DFT results

[r2SCAN meta-GGA] mercury(I) sulfate (Hg2SO4) (P2/c): mass per unit volume = 6.98 g cm⁻³, cohesive energy E_c = 3.23 eV/atom
[r2SCAN meta-GGA] Re2RuB2 (I4/mmm), no spin: mass per unit volume = 14.30 g cm⁻³, cohesive energy E_c = 6.40 eV/atom, density of states at the Fermi level = 0.47 per eV per atom